Calculated properties

Li3 Sb3 Sn1 Te7 (R3, No. 146) / DFT (r2SCAN) / formation energy from the elements -0.47 eV atom⁻¹
weberite Sr₂Sb₂O₇ / hybrid DFT (HSE06) / calculated smallest valence-to-conduction band separation at the same k-point 3.67 eV
Hg1 Mg17 Si9 (R3, No. 146) / DFT (r2SCAN) / net magnetic moment μ 0.00 μB per atom
Sc4SbSeBr4 (P2/c) / DFT (r2SCAN) / minimum plasma energy over polarizations 0.31 eV / principal plasma energy ratio ħω_p,mid/ħω_p,max 1 / total solar absorptance of a smooth, flat surface 63 % / daylight transmittance at a film thickness of 200 nm 8 % / plasmonic figure of merit −ε′/ε″ at 555 nm 0.00 / reflectance (555 nm) 10 %
B1 C4 Zr5 (I4/m, No. 87) / phonons alone in r²SCAN, at 300 K / mean free path of conduction electrons at room temperature with the r2SCAN meta-GGA 16.6 nm
Ga2 O5 Pb1 (C2/c, No. 15) / hybrid DFT (HSE06) / formation energy from the elements -1.44 eV atom⁻¹
B-V₂O₅ (C2/c, No. 15), temperature: 900, bands: hse06, carriers: electrons, doping: 19 / phonons at Γ and the response to a field (r²SCAN+rVV10) / ε_static as supplied to AMSET 83.6 / effective phonon energy for polar optical scattering 78 meV
Sr8TiSb (P4/nmm), wavelength: 555, thickness: 10 / DFT (r2SCAN) / variation of reflectance R with polarisation at 555 nm 2 points